First-principles data

Compound	Case	Theory	Remark	Log10 of the defect's own diffusion coefficient in cm²/s at 300 °C (along [010])
surface Si vacancy on Si-terminated PdSi(100) (MnP structure)	ideal cut	r2SCAN + transition-state theory with r2SCAN vibrations	this method missed its lab check on pure metals' adatoms; another, rearranged cut of this plane is lower; this ideal face wouldn't be stable in equilibrium	-8.2